{"formula": "orthorhombic Cr3C(011) deposited on tetragonal Ba4As2O(001)", "xc": "r2SCAN+rVV10", "remark": "this method failed a lab check: work of separation", "W_sep [J m⁻²]": 1.80}